Computed values

- amorphous InGaZnO4 of low density (5.53 g/cm³), O atom (bonded to 2 In, 1 Ga and 1 Zn; to 1 In, 1 Ga and 1 Zn without the defect; 3.11 Å from the defect) at an O vacancy holding one H (charge +1; as H on metal; the missing O was bonded to 2 In and 1 Ga; nearest metals In at 2.0 Å, In at 2.2 Å, Ga at 2.9 Å, Ga at 3.1 Å and Zn at 3.2 Å): DFT-r2SCAN (remark: such values missed their lab check; a learned potential made the glass) ¹⁷O quadrupolar coupling constant C_Q 4.86 MHz, quadrupole asymmetry parameter η 0.24